Simulation summary

crystal & case & theory & remark & isotropic ¹⁴N hyperfine coupling a [MHz] & axial ¹⁴N hyperfine coupling b (A∥ = a + 2b) [MHz] & quadrupole coupling eQVzz/h of ¹⁴N [MHz] & net spin on the atom (in its Voronoi cell) [electrons] \\
\hline
β-silicon nitride & P-for-Si substitution complexed with a P-for-Si substitution, charge -1, spin 1/2, about C1 symmetry, nucleus: N with 2 Si at 1.64 Å, 2.45 Å from the atom with the most spin & DD-PBE0 on HSE06 geometries & this charge is never the stable one & 35.6 & 4.49 & -1.36 & 0.102 \\